formula  space group  system  lab value  method  remark  theoretical electronic band gap [eV]
TiAsTe  C2/m  -  -  HSE06  -  0.00
Ag₃Zr₆TiHf₂  Cmmm  -  -  MS-PBEl  -  0.00
Sc₂Te  I4/mmm  (001) in-plane biaxial strain of -1.5%  -  HISS  -  0.00
InGaBr6  C2  -  -  HSE06+D3(BJ)  -  3.65
ZnAgCaSi₂  I-4m2  (001) in-plane biaxial strain of +1.5%  -  HSEsol  -  0.00
ZnPbCdMgSe₄  I-4  +2% strain applied along the [110] axis  -  HSE12s  -  1.86
Al₃NiHf₂  R-3m  -  -  OFR2  -  0.00
Sn₂CdMgSb₄  I-4  -  -  HLE16  doubtful: the gap is so narrow that the bands may be crossed or inverted  0.09
MgCd2SSe2  P3m1  -  -  HSE06  -  1.10
Cu2CdSnTe4  I-42m  -  -  LC-ωPBE  doubtful  4.76
Al₂Ca₃O₆  I4/mmm  at 6 gigapascals  -  MN12-SX  -  4.30
AlCuMg  Imma  at 5 gigapascals  -  optB88-vdW  -  0.00
CdI2-type SiS₂  -  +2.25% strain applied along the [11-20] axis  -  B3LYP  -  2.55
TiNb₂SiC₄  P3m1  -  -  PBEsol+DMFT  -  0.00
delafossite YCuO2  R-3m  +2% uniaxial strain along [11-20]  unstrained YCuO2 (phase not stated): optical gap 3.5 eV  HISS  -  4.42
NbTaMg₄N₆  Cm  -  -  DD-r2SCANH  -  4.57